DFT results

A nearest-neighbor Ga_Si–Ga_Si pair in 4H-carborundum (4H polytype, charge -1, spin 1/2, on the hexagonal site of Si and the hexagonal site of Si, about Cs symmetry, nucleus: Si with 4 C at 1.85 to 1.90 Å, 3.56 Å from the atom with the most spin, mean of 2 alike) was studied in PBEsol on HSE06 geometries (remark: the isotropic part lacks core polarization), where its ²⁹Si Fermi contact term equals 5.79 MHz and its axial component b of the ²⁹Si hyperfine tensor (A∥ = a + 2b) equals -0.22 MHz.